We ran GGA-PBE on PbSnSSe (space group R3m) and found that its bulk modulus is 38 GPa.
When ordered Mg0.5Cd0.5O (space group P4/mmm) is calculated with GGA-PBE, the bulk modulus is 137 GPa.